Simulation summary

ωB97X-D3(BJ) predicts that the transition state of the gas-phase oxidative addition RuH2(PF3)3 + SiH2Cl2 → RuH2(SiH2Cl)Cl(PF3)3 (singlet path) has a length of the Si-Cl bond being cleaved of 2.21 Å, a MBO(Si–Cl) for the breaking bond of 0.78, a r_Ru–Si (forming bond) of 2.77 Å, a Mayer bond order of the incipient Ru···Si bond of 0.32, a r_Ru–Cl (forming bond) of 2.42 Å and a Mayer bond order of the incipient Ru···Cl bond of 0.55. ωB97X-D3(BJ) gives the gas-phase addition of SiH2Cl2 to Nb((CH3)3CN)(N(CH3)2)3 giving Nb(SiH2ClNC(CH3)3)(N(CH3)2)3Cl a Si–Cl distance in the product (broken bond) of 5.52 Å, a Mayer bond order (MBO) of the cleaved Si–Cl bond in the product of 0.00, a r_Nb–Cl (new bond, product geometry) of 2.49 Å, a Mayer bond index for the Nb-Cl bond formed in the product of 1.07, a r_Si–N (new bond, product geometry) of 1.71 Å and a Mayer bond index for the Si-N bond formed in the product of 1.12.